First-principles data

According to GGA-PBE, lanthanum scandate (Pmm2) has a ρ of 5.066 g cm⁻³, a mean distance to the closest neighbouring atom of 2.187 Å, an a of 3.466 Å, a unit cell dimension b of 4.008 Å, a c lattice constant of 5.470 Å and a ⟨d⟩ from the La site to its 6 NNs of 2.432 Å. In the lab, LaScO3 (perovskite, Pnma) shows a density of 5.786 g/cm³ (from unit-cell volume).
At the GGA-PBEsol level, AuAgHg₂ (Pmm2) shows a ρ of 15.61 g cm⁻³, a mean distance to the closest neighbouring atom of 2.934 Å, an a of 3.069 Å, a unit cell dimension b of 4.748 Å, a c lattice constant of 5.156 Å and a ⟨d⟩ from the Hg site to its 12 NNs of 2.991 Å.
According to GGA-PBE, L12 FePd₃ (Pm-3m) has a ρ of 10.60 g cm⁻³, a mean distance to the closest neighbouring atom of 2.749 Å, an a of 3.888 Å and a ⟨d⟩ from the Fe site to its 12 NNs of 2.749 Å. Experiment gives FePd3 (Pm-3m) a = 3.84 Å (L1_2 (AuCu3 type)).
According to GGA-PBEsol, HfNbTi₂O₈ (C222) has a ρ of 5.531 g cm⁻³, a mean distance to the closest neighbouring atom of 1.976 Å, an a of 5.500 Å, a unit cell dimension b of 9.843 Å, a c lattice constant of 5.493 Å and a ⟨d⟩ from the Nb site to its 6 NNs of 1.985 Å.